compound  space group  system  theory  theoretical smallest direct gap [eV]
GeSiN2O  Cm  +1.5% biaxial strain in the (001) plane  HSE06@PBE  5.161